At the HSE06 on r²SCAN+rVV10 geometries level, layered hexagonal (flat-constrained) AlN anion-doped with O on 6.25% of anion sites and charge-compensated by vacancies on 2.08% of cation sites (clamped to the wurtzite phase's (0001) plane at +2% biaxial strain, Al47N45O3 cell) (remark: not checked against measurements) shows a highest occupied level with respect to that of the wurtzite film, using the anions for alignment of 0.39 eV and a bottom of the conduction band relative to that in the wurtzite film after aligning at the anion sites of 0.92 eV.
According to HSE06 on r²SCAN+rVV10 geometries, (Ca, Si) co-doped layered hexagonal AlN with 16.7% Ca and 16.7% Si on the cation sites, layers held flat (Al32Ca8Si8N48 SQS supercell, one configuration, coherent with wurtzite (0001) at 0% biaxial strain) (remark: not checked against measurements) has a highest occupied level with respect to that of the wurtzite film, using the anions for alignment of 0.17 eV and a bottom of the conduction band relative to that in the wurtzite film after aligning at the anion sites of 0.23 eV.
According to HSE06 on r²SCAN+rVV10 geometries, layered hexagonal (held flat) ZnO with Be on 8.33% of the cation sites (clamped to the wurtzite phase's (0001) plane at -2% biaxial strain, one quasi-random Zn44Be4O48 cell) (remark: not checked against measurements) has a highest occupied level with respect to that of the wurtzite film, using the anions for alignment of -0.03 eV and a bottom of the conduction band relative to that in the wurtzite film after aligning at the anion sites of 0.06 eV.